- Nb<sub>3</sub>Mo [No. 123], (102) surface: DFT (r2SCAN) work function φ 4.5 eV
- alpha-WB [No. 141], (001) surface: DFT (r2SCAN) work function φ 4.6 eV
- Cu<sub>4</sub>Ag [No. 87], (121) surface: DFT (r2SCAN) work function φ 4.7 eV
- Y<sub>3</sub>Tl [No. 194], (20-21) surface: DFT (r2SCAN) work function φ 3.3 eV
- Ca<sub>2</sub>InN [No. 63], (001) surface: DFT (LDA) work function φ 3.5 eV
- Ni<sub>2</sub>AuAl [No. 123], (110) surface, non-spin-polarized: DFT (r2SCAN) work function φ 4.9 eV
- Mn3Pd7 [C2/m], (110) surface: DFT (r2SCAN) work function φ 4.6 eV
- Co3Pb5Si [C2/m], (110) surface: DFT (r2SCAN) work function φ 3.9 eV
- Y3GeN2 [P63/mmc], (21-30) surface: DFT (LDA) work function φ 2.7 eV
- CaLaAuSi3 [Fmmm], (111) surface: DFT (r2SCAN) work function φ 3.5 eV
- OsMo<sub>17</sub>N<sub>36</sub> [No. 8], (010) surface: DFT (r2SCAN) work function φ 4.5 eV
- NbOs [No. 221], (111) surface: DFT (r2SCAN) work function φ 3.8 eV
- tetragonal WSi<sub>2</sub> [No. 139], (103) surface: DFT (r2SCAN) work function φ 4.5 eV [measured: WSi2 (I4/mmm): work function 4.62 eV]
- cubic Laves phase HfFe<sub>2</sub>, (331) surface: DFT (r2SCAN) work function φ 3.7 eV
- Nb3W [Fm-3m], (110) surface: DFT (r2SCAN) work function φ 4.6 eV
- Zr2BeAs [P21/m], (100) surface: DFT (r2SCAN) work function φ 4.0 eV